We ran HSE06 on Al₂C (space group P6₃/mmc) and found that its calculated band gap is 0.38 eV. When Hf₃O₅F₂ (space group P-1) is calculated with r2SCAN, the calculated band gap is 5.34 eV. When RbPtBi (space group I4/mmm) is calculated with HSE06, the calculated band gap is 0.00 eV. When CoGa3 (P42/mnm) is measured, the band gap is 0 eV (tetragonal, a metal, no gap). When CoGa₃ (space group P4₂/mnm) is calculated with r2SCAN, the calculated band gap is 0.00 eV. When Tl₃Mo₄O₁₂ (space group R-3) is calculated with r2SCAN+U, the calculated band gap is 2.63 eV. When Pt₄Cu₃Hg₂ (space group Cmmm) is calculated with r2SCAN, the calculated band gap is 0.00 eV. We ran HSE06 on Na₂HfO₃ (space group C2/m) and found that its calculated band gap is 6.36 eV. When NiGaGe (space group Cmce) is calculated with r2SCAN, the calculated band gap is 0.00 eV. We ran HSE06 on K₃DyMgHfO₆ (space group P6₃22) (remark: 4f levels left out) and found that its calculated band gap is 5.69 eV. When LiZn₃InS₅ (space group C2) is calculated with r2SCAN+rVV10, the calculated band gap is 2.20 eV. When SnSiO2F4 (space group Cmme) is calculated with HSE06, the calculated band gap is 5.41 eV. When calcite-type GaBO₃ is calculated with HSE06, the calculated band gap is 6.24 eV. In the lab, BN (P63/mmc) shows a band gap of 6.4 eV (hexagonal, approximate). When h-BN (space group P63/mmc) is calculated with HSE06+D3, the calculated band gap is 5.55 eV. We ran HSE06 on CaCdTe₂O₈ (space group P2/c) and found that its calculated band gap is 3.45 eV. When Cs2CuTaSe4 (space group Pmmn) is calculated with r2SCAN+rVV10, the calculated band gap is 2.11 eV. When Ti₆S₇ (space group Imm2) is calculated with r2SCAN+rVV10, the calculated band gap is 0.00 eV. When GdAs₂₃Te₁₂Se₂₄ (space group Cm) is calculated with HSE06, the calculated band gap is 1.14 eV. When ScHf₂Ti₃N₆ (space group C2/m) is calculated with r2SCAN, the calculated band gap is 0.00 eV. When Ba2BiGaO6 (space group Fm-3m) is calculated with HSE06, the calculated band gap is 0.31 eV. We ran HSE06 on LiGdHg₃₀Se₈S₂₄ (space group Cm) and found that its calculated band gap is 0.64 eV. We ran HSE06 on Li₂Mg₂HfO₅ (space group C2/m) and found that its calculated band gap is 6.35 eV. We ran r2SCAN on Zr₁₀Al₂₉ (space group C2/m) (non-spin-polarized) and found that its calculated band gap is 0.00 eV. When TlCuMg₂₃Cd₇S₃₂ (space group Cm) is calculated with r2SCANh, the calculated band gap is 1.77 eV. When TiMnAl (space group P4₁22) is calculated with r2SCAN, the calculated band gap is 0.00 eV. We ran r2SCAN+rVV10 on CsHf₄Si₆Te₂ (space group Cmmm) and found that its calculated band gap is 0.00 eV. We ran HSE06 on ZrTi₄MoO₁₃ (space group C2/m) and found that its calculated band gap is 3.01 eV. We ran HSE06 on Zn₃BN₃ (space group P6₃/m) and found that its calculated band gap is 2.24 eV. When Cs₂Ca₂BiSb (space group P4mm) (start: r²SCAN) is calculated with GW (G0W0 from r2SCAN), the calculated band gap is 2.44 eV. When Bi5GaGeSi5O21 (space group P1) is calculated with B3LYP, the calculated band gap is 4.27 eV. We ran HSEsol on AgIn₂₆As₂₆I (space group F-43m) and found that its calculated band gap is 0.11 eV. When Cs₂Ta(O₂)ClF₄ (space group Cmc2₁) is calculated with HSE06, the calculated band gap is 5.20 eV. When NbNi₂Te₂ (space group Pnma) is calculated with HSE06, the calculated band gap is 0.00 eV.